{"formula": "clean Si(111)-2×2 with adatoms", "case": "band of the antisymmetric Ge-H stretch of GeH3 bonded to Si (2 modes per cell) at the reacting site after the step GeH4(g) → GeH3* + H* (at an adatom and the nearest rest atom (bare Si and bare Si)), cell covering 1.5 square nanometres", "xc": "DFT-PBEsol", "remark": "not checked against measurements; the product may have lower forms", "infrared intensity (per cell, field normal to the surface) [km/mol]": 1.1}
{"formula": "α-cristobalite SiO₂(101) slab bearing 4.9 NH₂ per square nanometer of surface", "case": "band of the scissor of NH2 bonded to Si (7 modes per cell) at the reacting site before the step N-H* + HfCl4 → N-HfCl3* + HCl, cell covering 1.6 square nanometres", "xc": "DFT-PBEsol", "remark": "not checked against measurements; one of several forms of this termination", "infrared intensity (per cell, field normal to the surface) [km/mol]": 140}
{"formula": "β-Si3N4(0001) with 6.0 NH2 and 6.0 NH per nm²", "case": "band of the bend of NH bonded to two Si (the lower in wavenumber of 2 such; one mode per cell) at the reacting site before the step N-H* + SiMe2(NMe2)2 → N-SiMe2(NMe2)* + HNMe2, 1.5 nm² cell", "xc": "DFT-PBEsol", "remark": "not checked against measurements; less sure, as it couples to atoms that were held; rough, from few k-points", "infrared intensity (per cell, summed over both in-plane directions) [km/mol]": 32}